Calculated properties

Calculations on Ag3Zn2Ga [Cmcm] with r²SCAN yield a 450 nm reflectance of 79 %, a 550 nm reflectance of 78 %, a 633 nm reflectance of 79 % and a 650 nm reflectance of 79 %.